{"compound": "CaCuBi", "system": "(110) film, about 9 Å thick, with Mg for the outermost Ca", "method": "DFT (PBEsol)", "E_vac − E_CBM [eV]": 3.92}
{"compound": "α-magnesium chloride", "space_group": "R-3m", "system": "isolated sheet, 1L", "method": "HLE16", "E_vac − E_CBM [eV]": 2.52}
{"compound": "cesium lithium iodide (Cs2Li3I5)", "space_group": "C2/m", "system": "(010) slab, slab thickness = 7.0 Å", "method": "hybrid DFT (HSE06)", "E_vac − E_CBM [eV]": 1.57}
{"compound": "Rb2NaLaF6", "space_group": "I4/m", "system": "(100) surface, 9.5 Å film", "method": "hybrid DFT (HSE06)", "E_vac − E_CBM [eV]": 1.36}